Simulation summary

At the MACE-MPA-0 (machine-learned potential) level, tetragonal dimolybdenum boride (+3% biaxial strain in the (100) plane, other dimensions held) shows an energy difference ΔE with respect to the unstrained lattice of 40.17 meV per atom and an average in-plane normal stress (+ tensile, − compressive) of 15.88 GPa.
According to SevenNet-0 (machine-learned potential), Fe₅Ga₂Si (space group I4/mmm, #139) (+0.75% biaxial strain in the (001) plane) has an energy difference ΔE with respect to the unstrained lattice of 0.501 meV per atom and an average in-plane normal stress (+ tensile, − compressive) of 0.949 GPa.
At the CHGNet 0.3.0 (machine-learned potential) level, Sc₄SnSe₃ (space group Cmmm, #65) (-2.25% biaxial strain in the (010) plane, other dimensions held) shows an energy difference ΔE with respect to the unstrained lattice of 12.00 meV per atom and an average in-plane normal stress (+ tensile, − compressive) of -4.233 GPa.
According to r2SCAN+D3(BJ), cinnabar (mercury(II) sulfide) (-0.75% biaxial strain in the (11-20) plane) has an energy difference ΔE with respect to the unstrained lattice of 0.500 meV per atom and an average in-plane normal stress (+ tensile, − compressive) of -0.399 GPa.
At the rev-vdW-DF2 level, ordered MoSe₀.₂₅Te₁.₇₅ (space group P3m1, #156) (-3.6% biaxial strain in the (0001) plane, other dimensions held) shows an energy difference ΔE with respect to the unstrained lattice of 36.10 meV per atom and an average in-plane normal stress (+ tensile, − compressive) of -6.840 GPa.
According to r²SCAN, SrAg₂GeS₂Se₂ (space group P1, #1) (-2% biaxial strain in the (010) plane) has an energy difference ΔE with respect to the unstrained lattice of 3.628 meV per atom and an average in-plane normal stress (+ tensile, − compressive) of -1.150 GPa.
At the CHGNet 0.3.0 (machine-learned potential) level, rock-salt magnesium telluride (+1% uniaxial strain along [001], other dimensions held) shows an energy difference ΔE with respect to the unstrained lattice of 0.444 meV per atom and a stress along the uniaxial loading direction (positive for tension) of 0.491 GPa.
At the PBEsol level, α-trilithium nitride (+1% biaxial strain in the (0001) plane) shows an energy difference ΔE with respect to the unstrained lattice of 1.035 meV per atom and an average in-plane normal stress (+ tensile, − compressive) of 1.492 GPa.